Computed values

According to DFT-PBEsol, Mo2Nb2CN3 [Pmm2] has an elastic Debye temperature θD of 799.2 K.
According to DFT-PBEsol, Sr2MgNSb [P4/mmm, No. 123] has an elastic Debye temperature θD of 350.4 K.
According to DFT-PBEsol, Pb3GeSSe3 [Cm, No. 8] has an elastic Debye temperature θD of 200.2 K.
According to HSEsol, Y2TeH4 [R-3m, No. 166] has an elastic Debye temperature θD of 463.2 K.
According to DFT-PBEsol, NaAcSbH [P-6m2, No. 187] has an elastic Debye temperature θD of 242.5 K.
At the DFT (LDA) level, TiRhAl2 [P-6m2, No. 187] shows an elastic Debye temperature θD of 490.8 K.
At the DFT-PBEsol level, Cd4Mg2Se3STe2 [C2] shows an elastic Debye temperature θD of 187.6 K and a hole eff. mass (directional harmonic avg.) of 0.271 m0.
At the BLYP level, SrRhO6I [P312] shows an elastic Debye temperature θD of 376.3 K.
At the DFT-PBEsol level, ZrSi2C3 [Imm2, No. 44] shows an elastic Debye temperature θD of 542.7 K.
At the DFT-PBEsol level, Ti2WMoC4 [P2/m, No. 10] shows an elastic Debye temperature θD of 773.6 K.
According to MACE-MPA-0 (machine-learned potential), BaLaZn3In [P3m1, No. 156] has an elastic Debye temperature θD of 207.8 K.
According to DFT-PBEsol, MgCd4Se5 [I-4, No. 82] has an elastic Debye temperature θD of 189.6 K.
At the DFT-PBEsol level, CsNaGe2F6 [Pm, No. 6] shows an elastic Debye temperature θD of 135.2 K.
At the DFT-PBEsol level, Sc2SbTe [P4/mmm] shows an elastic Debye temperature θD of 300.0 K.
According to DFT-PBEsol, K2SrI4 [C2/m, No. 12] has an elastic Debye temperature θD of 96.88 K.
According to DFT-PBEsol, RuPt2Zn [I-4m2] has an elastic Debye temperature θD of 336.5 K.
At the DFT-PBEsol level, Zn2CdHgSe4 [I-42m, No. 121] shows an elastic Debye temperature θD of 206.2 K.
At the DFT-PBEsol level, HfVTi2N4 [Pmmm, No. 47] shows an elastic Debye temperature θD of 720.8 K.
According to DFT-PBEsol, Ga3InAs2Sb2 [Pmm2, No. 25] has an elastic Debye temperature θD of 253.2 K.
At the DFT-PBEsol level, Be2SrAs2 [P-3m1, No. 164] shows an elastic Debye temperature θD of 376.7 K.
According to SevenNet-l3i5 (machine-learned potential), BaSrLa2Au4Sn4 [C2/m, No. 12] has an elastic Debye temperature θD of 157.1 K.
According to DFT-PBEsol, TiRu2Sb [P4/mmm, No. 123] has an elastic Debye temperature θD of 394.1 K.
According to DFT-PBEsol, CdAgPO4 [I-4] has an elastic Debye temperature θD of 189.8 K.
According to DFT-PBEsol, Rb2Na2ThO4 [C2/m] has an elastic Debye temperature θD of 263.2 K.
According to DFT-PBEsol, SrPb2SnTe4 [P4/mmm] has an elastic Debye temperature θD of 190.0 K.
According to DFT-PBEsol, VMo3 [Fm-3m, No. 225] has an elastic Debye temperature θD of 468.0 K.
According to DFT-r2SCAN, marcasite FeTe2 (P = 3 GPa) has an elastic Debye temperature θD of 384.5 K.
According to DFT-PBEsol, Tl2PbGeBr6 [R3, No. 146] has an elastic Debye temperature θD of 106.8 K.
At the HSEsol level, FrCs3I4 [Cmmm] shows an elastic Debye temperature θD of 90.25 K.
At the DFT-PBEsol level, Y2C3N6 [C2/m, No. 12] shows an elastic Debye temperature θD of 511.6 K.
According to DFT-r2SCAN, RbAgH3 [I4/mmm] has an elastic Debye temperature θD of 210.6 K.
According to DFT-PBEsol, Sr2ScSbO6 [C2/m, No. 12] has an elastic Debye temperature θD of 516.0 K.